DFT results

1. Sr2Y2O5 (C2/m): SCAN (remark: doubtful: it includes the strain energy of another functional's geometry) energy of formation -3.52 eV per atom
2. Nb6C3N (R3, rhombohedral): HSE06 density of states within about 0.2 eV of the Fermi level 0.435 states/eV per atom
3. Al4CdAs4S (R3m, rhombohedral), +1% biaxial strain in the (10-10) plane: PBEsol lattice constant a 4.012 Å, lattice constant c 49.97 Å, density 3.916 g/cm³, mean distance to the nearest neighbour 2.435 Å, shortest distance from Cd to its first shell of neighbours 2.563 Å, longest distance from Cd to its first shell of neighbours 2.584 Å
4. A15 GaV3: optPBE-vdW (remark: without LO-TO splitting) top optical phonon 250 cm⁻¹